Calculated properties

When KAc2AlO5 in I4/mcm is calculated with DFT (r2SCAN), the n(Ac 5f) per atom summed over filled states is 0.4, the mean energy of the filled actinium 5f states measured from the valence band edge is -1.57 eV, the n(O 2p) per atom summed over filled states is 4.9 and the mean energy of the filled oxygen 2p states measured from the valence band edge is -1.69 eV.

When the zirconium nickel silicide Zr6NiSi2 in P-62m is calculated with DFT (r2SCAN), the DOS at EF is 0.97 per eV per atom.

We ran r2SCAN+U on BaMnIrO6 in P312 and found that its abs(m_spin) on Mn (SOC) is 2.58 μB, its abs(m_spin) on Ir (SOC) is 1.02 μB and its abs(m_spin) on O (SOC) is 0.19 μB.

When the francium rubidium americium fluoride Fr2RbAmF6 in R-3m is calculated with DFT (r2SCAN), the calculated smallest direct band-gap energy Eg,dir is 0.94 eV and the calculated electronic band gap Eg with SOC included is 0.65 eV.

We ran DFT (r2SCAN) on double perovskite InSr2SbO6 and found that its elastic tensor component C44 is 86.7 GPa, its elastic tensor component C55 is 79.6 GPa, its elastic tensor component C66 is 71.8 GPa, its elastic tensor component C15 is -2.0 GPa, its elastic tensor component C25 is 2.4 GPa and its elastic tensor component C35 is -2.2 GPa.

We ran DFT (r2SCAN) on the Mn-Fe compound Mn2Fe7 in P-3m1 and found that its reflectance trough wavelength is 450 nm and its dip reflectivity R_dip is 45 %.

We ran hybrid DFT (HSE06) on GaLiP2Se6 in P-31c and found that its calculated electronic band gap is 1.82 eV.

We ran r2SCAN+U on Zn3Ni2Mn4O12 in C2/c and found that its heat of formation is -1.79 eV per atom.

We ran DFT (r2SCAN) on the Sr-Cu-In compound SrCu3In3 in Pmmn and found that its principal EFG component Vzz at the Sr site is 0.94 ×10²¹ V/m², its EFG asymmetry parameter η at the Sr site is 0.39, its Sr NQCC (absolute value) is 6.90 MHz and its highest Sr NQR frequency is 1.14 MHz.

When the Mo-Cr-Pt compound MoCrPt6 in P4/mmm is calculated with DFT (r2SCAN), the n(Mo 4d) per atom summed over filled states is 5.1, the mean energy of the filled molybdenum 4d states measured from the Fermi level is -3.55 eV, the n(Cr 3d) per atom summed over filled states is 4.9, the mean energy of the filled chromium 3d states measured from the Fermi level is -1.85 eV, the n(Pt 5d) per atom summed over filled states is 8.9 and the mean energy of the filled platinum 5d states measured from the Fermi level is -3.85 eV.

We ran DFT (r2SCAN) on the Ti-Ni-Ir-Al compound Ti3NiIr2Al3 in P-62m and found that its V/N is 14.7 Å3/atom.

We ran DFT (r2SCAN) on the tantalum ruthenium boride Ta2RuB2 in P4/mnc and found that its average QTAIM atomic volume of Ta is 11.9 Å3, its average QTAIM atomic volume of Ru is 15.5 Å3 and its average QTAIM atomic volume of B is 9.7 Å3.

When the rhodium platinum boride Rh3PtB2 in Pm is calculated with DFT (r2SCAN), the Rh 4d PDOS at EF (states/eV/Rh atom) is 0.94, the Pt 5d PDOS at EF (states/eV/Pt atom) is 0.48 and the B 2p PDOS at EF (states/eV/B atom) is 0.079.

We ran r2SCAN+rVV10 on Cs4CeY3S8 in R-3m and found that its V/N is 29.4 Å3/atom.

We ran DFT (r2SCAN) on the lithium strontium rhodium oxide LiSr2RhO6 in Fm-3m and found that its heat of formation is -1.85 eV per atom.

We ran DFT (r2SCAN) on the La-Sc-Mg compound LaScMg6 in P4/mmm and found that its bandwidth of hyperbolic dispersion is 0.00 eV and its average interband contribution to Im(ε) in the 800–2500 nm range is 36.

We ran DFT (r2SCAN) on the Ru-Ir-Ga compound RuIr5Ga4 in P4/mmm and found that its absorptive part of the interband relative permittivity at 0.5 eV is 155, its absorptive part of the interband relative permittivity at 0.75 eV is 73, its absorptive part of the interband relative permittivity at 1 eV is 33, its absorptive part of the interband relative permittivity at 1.25 eV is 22, its absorptive part of the interband relative permittivity at 1.5 eV is 23 and its absorptive part of the interband relative permittivity at 2 eV is 19.

We ran DFT (r2SCAN) on the vanadium gold germanide V6AuGe in Pm-3 and found that its CIELAB lightness L* is 81, its colour parameter a* is -1, its CIELAB b* (+ yellow, − blue) is 2 and its chroma in the CIE L*a*b* colour space is 2.

When the calcium indium antimonide CaInSb in I4/mmm is calculated with hybrid DFT (HSE06), the calculated electronic band gap is 0.00 eV.

When the manganese molybdenum nitride MnMoN2 in Pbcm is calculated with r2SCAN shifted to the HSE06 gap, the calculated blueshift of the absorption onset from the bandgap is 0.56 eV, the optical absorption edge at 10 μm⁻¹ (direct transitions only) is 2.16 eV, the direct contribution to the absorption coefficient at 589 nm is 8.6 per μm and the ideal PCE at 0.5 μm absorber thickness (direct transitions only) is 17.9 %.

When the manganese scandium aluminum sulfide MnScAlS4 in Imma is calculated with DFT (r2SCAN), the Pugh's ductility index (B/G) is 2.19, the longitudinal acoustic velocity is 6.73 km/s, the transverse acoustic velocity is 3.58 km/s, the Debye sound velocity vD is 4.00 km/s, the TD is 440 K and the amorphous limit of the lattice thermal conductivity is 1.1 W/m·K.

We ran DFT (r2SCAN) on La2Pd3GaAl4 in P-4m2 and found that its n(La 5d) per atom summed over filled states is 2.1, its mean energy of the filled lanthanum 5d states measured from the Fermi level is -2.18 eV, its n(La 4f) per atom summed over filled states is 0.1, its mean energy of the filled lanthanum 4f states measured from the Fermi level is -1.74 eV, its n(Pd 4d) per atom summed over filled states is 9.3 and its mean energy of the filled palladium 4d states measured from the Fermi level is -3.56 eV.

We ran DFT (r2SCAN) on Sc3Te2Se in C2/m and found that its real part ε1 of the complex permittivity for 633 nm light is -0.93 and its imaginary part of the dielectric constant at a wavelength of 633 nm is 4.9.

We ran DFT (r2SCAN) on the V-W-Mn compound VWMn2 in P4/mmm and found that its heat of formation is 0.04 eV per atom.